{"formula": "Fm-3m Co(110) on Fm-3m Rb2TeCl6(110), fit 4", "xc": "r²SCAN+rVV10", "remark": "this method failed a lab check: work of separation", "interface separation energy [J m⁻²]": 1.65}
{"formula": "Au(111) on top of rock salt-type MgO(001)", "xc": "r²SCAN+rVV10", "remark": "this method failed a lab check: a work of adhesion's change between two substrates", "work of interfacial separation per unit area [J m⁻²]": 0.760, "effective work of adhesion min(W_sep, 2γ_metal) [J m⁻²]": 0.762, "Young contact angle θY [deg]": 112, "lab value": "Au on MgO: work of adhesion 0.67 J/m² ((100) face, solid metal particles, ultrahigh vacuum, HRTEM particle shape)"}
{"formula": "TaVO5(010)/hexagonal MoTe2(0001)", "xc": "r²SCAN+rVV10", "interface separation energy [J m⁻²]": 0.240, "smallest cross-interface atomic separation [Å]": 3.14, "interface dipole [eV]": 1.28}
{"formula": "Ge(100)/Ba3In2O6(001)", "xc": "r²SCAN+rVV10", "interface separation energy [J m⁻²]": 1.68, "smallest cross-interface atomic separation [Å]": 1.91, "interface dipole [eV]": 1.70}
{"formula": "TiPtGe(100)/ZnTe(100), fit 2", "xc": "r²SCAN+rVV10", "interface separation energy [J m⁻²]": 1.99, "smallest cross-interface atomic separation [Å]": 2.60, "interface dipole [eV]": 0.364}
{"formula": "TiSi2(001) [Fddd]/LaH2(111)", "xc": "r²SCAN+rVV10", "interface separation energy [J m⁻²]": 1.88, "smallest cross-interface atomic separation [Å]": 1.94, "contact potential difference Φ(TiSi2) − Φ(LaH2) [eV]": 1.23}
{"formula": "R-3c Ga2O3(10-11) on P63mc MgTe(10-10)", "xc": "r²SCAN+rVV10", "interface separation energy [J m⁻²]": 1.27, "smallest cross-interface atomic separation [Å]": 1.95, "interface dipole [eV]": -0.619}
{"formula": "I-42d CuAlTe2(110) on Pnma LaLuO3(100), fit 2", "xc": "r²SCAN+rVV10", "interface separation energy [J m⁻²]": 1.42, "smallest cross-interface atomic separation [Å]": 1.74, "interface dipole [eV]": 1.43}
{"formula": "Ir(001) on top of HfO2(110) (polar orthorhombic hafnia type)", "xc": "r²SCAN+rVV10", "remark": "this method failed a lab check: a work of adhesion's change between two substrates", "work of interfacial separation per unit area [J m⁻²]": 2.20, "effective work of adhesion min(W_sep, 2γ_metal) [J m⁻²]": 2.20, "Young contact angle θY [deg]": 112}
{"formula": "WB(001)/CuS(0001)", "xc": "r²SCAN+rVV10", "interface separation energy [J m⁻²]": 2.10, "smallest cross-interface atomic separation [Å]": 2.01}
{"formula": "CdTe(100)/TiO2(100) [P42/mnm], fit 2", "xc": "r²SCAN+rVV10", "interface separation energy [J m⁻²]": 0.372, "smallest cross-interface atomic separation [Å]": 2.40, "interface dipole [eV]": -0.186}
{"formula": "HfB2(10-11)/Cu(111), fit 2", "xc": "r²SCAN+rVV10", "interface separation energy [J m⁻²]": 3.40, "smallest cross-interface atomic separation [Å]": 2.19, "contact potential difference Φ(HfB2) − Φ(Cu) [eV]": -0.628}
{"formula": "hexagonal MoTe2(0001)/ZnCl2(010)", "xc": "r²SCAN+rVV10", "interface separation energy [J m⁻²]": 0.191, "smallest cross-interface atomic separation [Å]": 3.64, "interface dipole [eV]": -0.140}
{"formula": "KBiS2(10-14)/cubic CdS(110)", "xc": "r²SCAN+rVV10", "interface separation energy [J m⁻²]": 0.524, "smallest cross-interface atomic separation [Å]": 2.66, "interface dipole [eV]": -1.76}
{"formula": "LiF(100)/KTaO3(100)", "xc": "r²SCAN+rVV10", "interface separation energy [J m⁻²]": 0.380, "smallest cross-interface atomic separation [Å]": 1.96, "interface dipole [eV]": 0.999}
{"formula": "Na(111)/MoC(11-20), fit 3", "xc": "r²SCAN+rVV10", "interface separation energy [J m⁻²]": 1.60, "smallest cross-interface atomic separation [Å]": 2.64, "contact potential difference Φ(Na) − Φ(MoC) [eV]": -1.71}
{"formula": "Im-3m Nb(110) on Pnma Zr3N4(101)", "xc": "r²SCAN+rVV10", "remark": "this method failed a lab check: work of separation", "interface separation energy [J m⁻²]": 2.65}
{"formula": "Fm-3m CoSi2(111) on P213 RhSi(111)", "xc": "r²SCAN+rVV10", "interface separation energy [J m⁻²]": 3.97, "smallest cross-interface atomic separation [Å]": 2.42, "contact potential difference Φ(CoSi2) − Φ(RhSi) [eV]": 0.614}
{"formula": "GeS(100)/AlO2H(100)", "xc": "r²SCAN+rVV10", "interface separation energy [J m⁻²]": 0.346, "smallest cross-interface atomic separation [Å]": 2.87, "interface dipole [eV]": -0.127}
{"formula": "Fm-3m Pt(111) on P212121 BaGeO3(001)", "xc": "r²SCAN+rVV10", "remark": "this method failed a lab check: work of separation", "interface separation energy [J m⁻²]": 1.01}
{"formula": "R-3m Bi(01-12) on Pnma P2O5(100)", "xc": "r²SCAN+rVV10", "remark": "this method failed a lab check: work of separation", "interface separation energy [J m⁻²]": 0.138}
{"formula": "ZrN(100)/Au(111), fit 3", "xc": "r²SCAN+rVV10", "interface separation energy [J m⁻²]": 2.10, "smallest cross-interface atomic separation [Å]": 2.83, "contact potential difference Φ(ZrN) − Φ(Au) [eV]": -2.97}
{"formula": "CdTe(110)/ScPdSb(110), fit 2", "xc": "r²SCAN+rVV10", "interface separation energy [J m⁻²]": 1.02, "smallest cross-interface atomic separation [Å]": 2.62, "interface dipole [eV]": 0.0935}
{"formula": "HfW2(111)/Ta(111)", "xc": "r²SCAN+rVV10", "interface separation energy [J m⁻²]": 6.04, "smallest cross-interface atomic separation [Å]": 2.64, "contact potential difference Φ(HfW2) − Φ(Ta) [eV]": 1.14}
{"formula": "InGaSb2(100) [zincblende (110)]/SiGe(110)", "xc": "r²SCAN+rVV10", "interface separation energy [J m⁻²]": 1.41, "smallest cross-interface atomic separation [Å]": 2.38, "interface dipole [eV]": -0.541}
{"formula": "Fm-3m Cu(111) on P21/c BaO2H2(001)", "xc": "r²SCAN+rVV10", "remark": "this method failed a lab check: work of separation", "interface separation energy [J m⁻²]": 0.744}
{"formula": "Lu2WO6(001)/Sr2GeSe4(100), fit 2", "xc": "r²SCAN+rVV10", "interface separation energy [J m⁻²]": 1.06, "smallest cross-interface atomic separation [Å]": 2.42, "interface dipole [eV]": 0.170}
{"formula": "BaMoO3(111)/Ho2O2Se(0001)", "xc": "r²SCAN+rVV10", "remark": "this method failed a lab check: work of separation", "interface separation energy [J m⁻²]": 1.32}
{"formula": "Rh(110)/AlAs(110), fit 2", "xc": "r²SCAN+rVV10", "remark": "this method failed a lab check: work of separation", "interface separation energy [J m⁻²]": 3.24}
{"formula": "P4132 Mo3Al2C(100) on P6/mmm BaAg5(0001)", "xc": "r²SCAN+rVV10", "interface separation energy [J m⁻²]": 2.44, "smallest cross-interface atomic separation [Å]": 2.21, "contact potential difference Φ(Mo3Al2C) − Φ(BaAg5) [eV]": 0.174}
{"formula": "WC(11-20)/Fe2O3(01-12)", "xc": "r²SCAN+rVV10", "remark": "this method failed a lab check: work of separation", "interface separation energy [J m⁻²]": 3.83}
{"formula": "CoSi(100)/SnO2(100)", "xc": "r²SCAN+rVV10", "remark": "this method failed a lab check: work of separation", "interface separation energy [J m⁻²]": 1.80}